DFT results

[r2SCAN+D3(BJ)] monoclinic V₂Nb₂S₅Te₃ in Pm, No. 6: mean distance from Nb to its 3 nearest neighbours = 2.438 Å
[r2SCAN] monoclinic Ga₁₀InAlP₈As₄ in Cm, No. 8: volume = 22 Å³/atom